TaI2Br2 (No. 71) by r²SCAN+rVV10 → mean Bader charge on tantalum atoms 1.77 e, mean Bader charge on iodine atoms -0.37 e, mean Bader charge on bromine atoms -0.51 e
CaMg11Zn (C2/m) by r2SCAN → mean Bader charge on calcium atoms 1.32 e, mean Bader charge on zinc atoms -4.42 e
SrGa2Al3 (No. 12) by r2SCAN → mean Bader charge on strontium atoms 1.36 e, mean Bader charge on gallium atoms -1.57 e, mean Bader charge on aluminum atoms 0.60 e
Ba2CrNbO6 (No. 194) by r²SCAN+U → mean Bader charge on barium atoms 1.59 e, mean Bader charge on chromium atoms 1.82 e, mean Bader charge on niobium atoms 2.82 e, mean Bader charge on oxygen atoms -1.31 e
Ti4Zn3Sn (Pmma) by r2SCAN → mean Bader charge on titanium atoms 0.94 e, mean Bader charge on zinc atoms -0.87 e, mean Bader charge on tin atoms -1.16 e
NdCoSi (No. 129) by r2SCAN → mean Bader charge on neodymium atoms 1.28 e, mean Bader charge on cobalt atoms -0.56 e, mean Bader charge on silicon atoms -0.72 e
Ba2Nd2Co4O11 (No. 10) by r²SCAN+U → mean Bader charge on barium atoms 1.57 e, mean Bader charge on neodymium atoms 2.23 e, mean Bader charge on cobalt atoms 1.55 e, mean Bader charge on oxygen atoms -1.26 e
Rb3BiS3 (P213) by r²SCAN+rVV10 → mean Bader charge on rubidium atoms 0.80 e, mean Bader charge on bismuth atoms 1.04 e, mean Bader charge on sulfur atoms -1.15 e
SrNi6In6 (Immm) by r2SCAN → mean Bader charge on strontium atoms 1.25 e, mean Bader charge on nickel atoms -0.37 e, mean Bader charge on indium atoms 0.16 e
TiPd9Zn2 (No. 123) by r2SCAN → mean Bader charge on titanium atoms 1.61 e, mean Bader charge on palladium atoms -0.30 e, mean Bader charge on zinc atoms 0.55 e
Na3Ga(PO4)2 (No. 2) by r2SCAN → mean Bader charge on sodium atoms 0.90 e, mean Bader charge on gallium atoms 2.06 e, mean Bader charge on phosphorus atoms 3.87 e, mean Bader charge on oxygen atoms -1.56 e
CeRhSi3 (No. 107) by r2SCAN → mean Bader charge on cerium atoms 1.53 e, mean Bader charge on rhodium atoms -1.54 e, mean Bader charge on silicon atoms 0.00 e
SrIrZnSn2 (No. 129) by r2SCAN → mean Bader charge on strontium atoms 1.42 e, mean Bader charge on iridium atoms -1.47 e, mean Bader charge on zinc atoms -0.08 e, mean Bader charge on tin atoms 0.06 e
NbMoPd4 (No. 47) by r2SCAN → mean Bader charge on niobium atoms 1.23 e, mean Bader charge on molybdenum atoms 0.85 e, mean Bader charge on palladium atoms -0.52 e
CsLiCdP2O7 (No. 26) by r2SCAN → mean Bader charge on cesium atoms 0.91 e, mean Bader charge on lithium atoms 0.90 e, mean Bader charge on cadmium atoms 1.41 e, mean Bader charge on phosphorus atoms 3.86 e, mean Bader charge on oxygen atoms -1.56 e
Ba2La2Si4O13 (P-1) by r2SCAN → mean Bader charge on barium atoms 1.66 e, mean Bader charge on lanthanum atoms 2.26 e, mean Bader charge on silicon atoms 3.30 e, mean Bader charge on oxygen atoms -1.62 e